| formula | symmetry | method | result |
|---|---|---|---|
| Ti2ZnN | Cmcm | r2SCAN+rVV10 | ΔHf -1.2 eV atom⁻¹ |
| cubic BaFeO3 | Pm-3m | Meep, on r2SCAN | extinction ratio of the wire grid at 365 nm 6.4 dB; TM transmittance of the wire-grid polarizer at 365 nm 46 % |
| Fe2Al13 | P-1 | r²SCAN | shear modulus 57 GPa; Young's modulus (Y) 144 GPa |
| Sr2Au3As | Imm2 | r²SCAN | ΔHf -0.9 eV atom⁻¹ |